otherwise Cl-passivated Si(001)-(2×1) surface, band of the bend of SiH bonded to three Si (2 modes per cell) at the reacting site after the step H2Se(g) → SeH* + H* (at the two atoms of one dimer (bare Si and bare Si)), 2.4 nm² supercell by r²SCAN+rVV10 (remark: the product may have lower forms) -> intensity-weighted centroid of the harmonic frequencies 612 cm⁻¹, harmonic frequency with H replaced by D 457 cm⁻¹